When Cs₂BaSnTe₄ in #121 is calculated with r²SCAN+rVV10, the electron density-of-states effective mass is 0.44 m0, the lightest principal electron mass is 0.40 m0, the electron effective mass in the heaviest direction is 0.51 m0, the splitting between the lowest and next conduction bands at the conduction band minimum is 1.60 eV, the m*_DOS,h is 2.77 m0 and the mh* along the lightest direction is 1.67 m0. We ran r²SCAN+rVV10 on PbHfS3 in Pnma and found that its electron density-of-states effective mass is 1.62 m0, its lightest principal electron mass is 0.28 m0, its electron effective mass in the heaviest direction is 8.17 m0, its splitting between the lowest and next conduction bands at the conduction band minimum is 0.07 eV, its m*_DOS,h is 1.49 m0 and its mh* along the lightest direction is 0.74 m0. We ran r²SCAN+rVV10 on ordered Ga₀.₅Al₀.₅Sb₀.₂₅As₀.₇₅ in #42 and found that its electron density-of-states effective mass is 0.16 m0, its lightest principal electron mass is 0.11 m0, its electron effective mass in the heaviest direction is 0.28 m0, its splitting between the lowest and next conduction bands at the conduction band minimum is 1.45 eV, its m*_DOS,h is 0.91 m0 and its mh* along the lightest direction is 0.31 m0. When LaHI₂ in #160 is calculated with r²SCAN+rVV10, the electron density-of-states effective mass is 2.44 m0, the lightest principal electron mass is 1.81 m0, the electron effective mass in the heaviest direction is 2.48 m0, the splitting between the lowest and next conduction bands at the conduction band minimum is 0.50 eV, the m*_DOS,h is 3.29 m0 and the mh* along the lightest direction is 1.45 m0. When CsSbI₄ in #63 is calculated with DFT-r2SCAN, the electron density-of-states effective mass is 0.907 m0, the lightest principal electron mass is 0.048 m0, the electron effective mass in the heaviest direction is 29.096 m0, the splitting between the lowest and next conduction bands at the conduction band minimum is 0.31 eV, the m*_DOS,h is 1.546 m0 and the mh* along the lightest direction is 0.11 m0. When Ca₃GeSe₄ in #160 is calculated with r²SCAN+rVV10, the electron density-of-states effective mass is 0.24 m0, the lightest principal electron mass is 0.18 m0, the electron effective mass in the heaviest direction is 0.31 m0, the splitting between the lowest and next conduction bands at the conduction band minimum is 0.49 eV, the m*_DOS,h is 0.22 m0 and the mh* along the lightest direction is 0.18 m0. We ran DFT-r2SCAN on Ag2SeO3 in P31m and found that its electron density-of-states effective mass is 1.40 m0, its lightest principal electron mass is 0.46 m0, its electron effective mass in the heaviest direction is 4.30 m0, its splitting between the lowest and next conduction bands at the conduction band minimum is 3.18 eV, its r²SCAN hole DOS mass mdh is 6.95 m0 and its mh* along the lightest direction is 0.89 m0. When BeIn2Te4 in I-42m is calculated with r²SCAN+rVV10, the electron density-of-states effective mass is 0.27 m0, the lightest principal electron mass is 0.19 m0, the electron effective mass in the heaviest direction is 0.33 m0, the splitting between the lowest and next conduction bands at the conduction band minimum is 1.41 eV, the m*_DOS,h is 0.99 m0 and the mh* along the lightest direction is 0.51 m0. We ran DFT-r2SCAN on rock-salt SrTe in Fm-3m and found that its electron density-of-states effective mass is 0.93 m0, its lightest principal electron mass is 0.367 m0, its electron effective mass in the heaviest direction is 0.367 m0, its splitting between the lowest and next conduction bands at the conduction band minimum is 2.38 eV, its m*_DOS,h is 1.352 m0 and its mh* along the lightest direction is 0.677 m0. When RaBaSn₂O₆ in #187 is calculated with DFT-r2SCAN, the electron density-of-states effective mass is 0.27 m0, the lightest principal electron mass is 0.26 m0, the electron effective mass in the heaviest direction is 0.31 m0, the splitting between the lowest and next conduction bands at the conduction band minimum is 0.94 eV, the m*_DOS,h is 3.79 m0 and the mh* along the lightest direction is 3.18 m0. We ran r²SCAN+rVV10 on B₃PS₂ in #160 and found that its electron density-of-states effective mass is 2.97 m0, its lightest principal electron mass is 0.29 m0, its electron effective mass in the heaviest direction is 3.37 m0, its splitting between the lowest and next conduction bands at the conduction band minimum is 0.83 eV, its m*_DOS,h is 0.80 m0 and its mh* along the lightest direction is 0.24 m0. When WS₂ in #187 is calculated with r²SCAN+D4, the electron density-of-states effective mass is 3.27 m0, the minimum interband spacing to the next-higher band over near-edge electron states is 0.75 eV, the lightest principal electron mass is 0.46 m0, the electron effective mass in the heaviest direction is 1.22 m0, the splitting between the lowest and next conduction bands at the conduction band minimum is 0.96 eV and the m*_DOS,h is 0.91 m0. We ran r²SCAN+rVV10 on RbCrSe2 in R-3m and found that its electron density-of-states effective mass is 0.99 m0, its lightest principal electron mass is 0.40 m0, its electron effective mass in the heaviest direction is 0.79 m0, its splitting between the lowest and next conduction bands at the conduction band minimum is 0.96 eV, its m*_DOS,h is 2.27 m0 and its mh* along the lightest direction is 1.45 m0. When AlSbSe3 in Cmc21 is calculated with r²SCAN+rVV10, the electron density-of-states effective mass is 1.38 m0, the lightest principal electron mass is 0.62 m0, the electron effective mass in the heaviest direction is 4.17 m0, the splitting between the lowest and next conduction bands at the conduction band minimum is 0.37 eV, the m*_DOS,h is 2.52 m0 and the mh* along the lightest direction is 0.41 m0. We ran r²SCAN+rVV10 on Cs₂AuScI₆ in #225 and found that its electron density-of-states effective mass is 0.75 m0, its lightest principal electron mass is 0.40 m0, its electron effective mass in the heaviest direction is 0.40 m0, its splitting between the lowest and next conduction bands at the conduction band minimum is 0.77 eV, its m*_DOS,h is 4.86 m0 and its mh* along the lightest direction is 0.60 m0. We ran DFT-r2SCAN on Te₄S in #154 and found that its electron density-of-states effective mass is 0.53 m0, its lightest principal electron mass is 0.26 m0, its electron effective mass in the heaviest direction is 0.33 m0, its splitting between the lowest and next conduction bands at the conduction band minimum is 0.91 eV, its m*_DOS,h is 2.97 m0 and its mh* along the lightest direction is 0.27 m0.